DFT results

Formula	System	Method	Kinetic energy of the primary knock-on atom at 36.32 fs [eV]	Kinetic energy of the primary knock-on atom at 54.84 fs [eV]	Kinetic energy of the primary knock-on atom at 80.67 fs [eV]	Kinetic energy of the primary knock-on atom at 120.81 fs [eV]	Kinetic energy of the primary knock-on atom at 182.57 fs [eV]	Kinetic energy of the primary knock-on atom at 271.43 fs [eV]
Al2O3	primary Al recoil, corundum, CN = 6 (O), 190 atoms, 0 K, one run with E_PKA = 39.1 eV, direction [0.22 -0.47 0.25 1], 41° off a PKA-to-ligand vector, impact parameter b = 0.7 Å to Al 2.6 Å ahead	r2SCAN molecular dynamics	0.08	0.72	0.20	1.14	0.11	0.17